First-principles data

formula & case & method & remark & defect charge stable across the Ge bandgap [e] \\
\hline
Cl-decorated Ge dangling-bond defect (two Ge-Ge back bonds, one Ge-O back bond) close to the Ge(001)-GeO2 interface & Ge side of interface 1, d = 0.8 Å & HISS & one site in one model; shallow levels aren't counted; a lower structure may be missing & 0.00 \\